transition-state theory on ωB97M-V//r²SCAN+rVV10 run on amorphous SiO2 with 4.1 OH per nm², reaction OH* + HexSH → C6H13S* + H2O (HexSH = hexanethiol), 1.45 nm² cell, gas at 10 Pa (remark: not checked against measurements; one patch of a glass that a learned potential made; the slab has a lower form) finished: −kB d ln k_des/d(1/T) of the gaseous product at 250 °C = 0.25 eV, log10(k_des/s⁻¹) of the gaseous product at 250 °C = 11.9